formula, symmetry, theory, relative total energy (Imm2 phase taken as zero) [meV/atom]
zinc-blende Si0.5Ge0.5, F-43m, r2SCAN meta-GGA, 4.06
3C-silicon carbide, -, DFT (PBEsol), -604.2